Calculated properties

Formula & Symmetry & System & Functional & Remark & Result \\
\hline
Bi$_6$CaS$_4$ & R-3m & - & Meep, on r2SCAN & - & wire-grid extinction ratio at 365 nm 51.1 dB; wire-grid transmittance at 365 nm 60 % \\
Zn$_2$Ir$_3$RhTi$_2$ & Pn-3m & - & Meep, on r2SCAN & - & wire-grid extinction ratio at 365 nm 46.3 dB; wire-grid transmittance at 365 nm 60 % \\
CdBaSi & P4/nmm & gap: HSE06, wavelength: 365, period: 100, width: 30, height: 150 & Meep, on r2SCAN & - & wire-grid extinction ratio at 365 nm 30.8 dB; wire-grid transmittance at 365 nm 67 % \\
Zn$_3$CdMg$_2$Sr$_3$Sb$_6$ & P31m & gap: HSE06, wavelength: 365, period: 100, width: 27, height: 150 & Meep, on r2SCAN with the gap of HSE06 & - & wire-grid extinction ratio at 365 nm 56.9 dB; wire-grid transmittance at 365 nm 65 % \\
NiSi$_3$P$_4$ & Cm & - & Meep, on r2SCAN with the gap of HSE06 & - & wire-grid extinction ratio at 365 nm 37.2 dB; wire-grid transmittance at 365 nm 64 % \\
VTaP$_4$ & Cm & - & Meep, on r2SCAN & - & wire-grid extinction ratio at 365 nm 58.6 dB; wire-grid transmittance at 365 nm 57 % \\
Ti2C & Fd-3m & - & Meep, on r2SCAN & - & wire-grid extinction ratio at 365 nm 26.8 dB; wire-grid transmittance at 365 nm 66 % \\
PaNi4As2 & P42/mnm & - & Meep, on r2SCAN & - & wire-grid extinction ratio at 365 nm 24.2 dB; wire-grid transmittance at 365 nm 65 % \\
W$_4$Ta$_3$GeSi$_{13}$ & I4mm & gap: HSE06, wavelength: 365, period: 100, width: 27, height: 150 & Meep, on r2SCAN+rVV10 & - & wire-grid extinction ratio at 365 nm 53.7 dB; wire-grid transmittance at 365 nm 66 % \\
AlGaSb$_2$ & I-42d & gap: HSE06, wavelength: 365, period: 100, width: 30, height: 150 & an index that was given by hand & with an index that was given by hand & wire-grid extinction ratio at 365 nm 57.3 dB; wire-grid transmittance at 365 nm 59 %; film's refractive index n at 365 nm 3.89; film's extinction coefficient k at 365 nm 2.48 \\
Be$_4$FeSi & F-43m & - & Meep, on r2SCAN with the gap of HSE06 & - & wire-grid extinction ratio at 365 nm 48.1 dB; wire-grid transmittance at 365 nm 53 % \\
bulk Janus 3R-MoSeS & - & gap: G0W0, wavelength: 365, period: 100, width: 30, height: 150 & Meep, on r2SCAN with the gap of G0W0 from r2SCAN & - & wire-grid extinction ratio at 365 nm 45.8 dB; wire-grid transmittance at 365 nm 61 % \\
Y$_5$Ge$_3$ & P6$_3$/mcm & - & Meep, on r2SCAN & - & wire-grid extinction ratio at 365 nm 24.6 dB; wire-grid transmittance at 365 nm 65 % \\
Hf2IrPtSnBi & Pmm2 & - & Meep, on r2SCAN with the gap of HSE06 & - & wire-grid extinction ratio at 365 nm 53.4 dB; wire-grid transmittance at 365 nm 55 % \\
GaTaSi & Cmcm & - & Meep, on r2SCAN+D4 & - & wire-grid extinction ratio at 365 nm 47.8 dB; wire-grid transmittance at 365 nm 60 % \\
SnBi$_2$S$_4$ & Pnma & - & Meep, on r2SCAN with the gap of HSE06 & - & wire-grid extinction ratio at 365 nm 48.1 dB; wire-grid transmittance at 365 nm 56 % \\
Zr2TiIr3BiSb2 & I-4m2, no. 119 & gap: G0W0, wavelength: 365, period: 100, width: 30, height: 150 & Meep, on r2SCAN with the gap of G0W0 from r2SCAN & - & wire-grid extinction ratio at 365 nm 46.1 dB; wire-grid transmittance at 365 nm 61 % \\
Nb$_4$TiO$_5$ & P4/m & - & Meep, on r2SCAN+U & - & wire-grid extinction ratio at 365 nm 21.1 dB; wire-grid transmittance at 365 nm 64 % \\
TaNbMoSi6 & P2 & - & Meep, on r2SCAN & - & wire-grid extinction ratio at 365 nm 60.9 dB; wire-grid transmittance at 365 nm 58 % \\
Hf2TiIr3BiSb2 & I-4m2, no. 119 & - & Meep, on r2SCAN with the gap of HSE06 & - & wire-grid extinction ratio at 365 nm 53.6 dB; wire-grid transmittance at 365 nm 57 % \\
Re$_2$C & P6$_3$/mmc & - & Meep, on r2SCAN & - & wire-grid extinction ratio at 365 nm 55.6 dB; wire-grid transmittance at 365 nm 56 % \\
ZnCd$_3$Te$_4$ & P-43m & - & Meep, on r2SCAN+rVV10 with the gap of HSE06 & - & wire-grid extinction ratio at 365 nm 16.7 dB; wire-grid transmittance at 365 nm 73 % \\
NaLi3Ag2Sb2 & P-4m2 & gap: own, wavelength: 365, period: 100, width: 30, height: 150 & Meep, on r2SCAN & - & wire-grid extinction ratio at 365 nm 56.0 dB; wire-grid transmittance at 365 nm 58 % \\
OsCoRe$_3$ & Amm2 & gap: HSE06, wavelength: 365, period: 100, width: 30, height: 150 & Meep, on r2SCAN & - & wire-grid extinction ratio at 365 nm 44.8 dB; wire-grid transmittance at 365 nm 62 % \\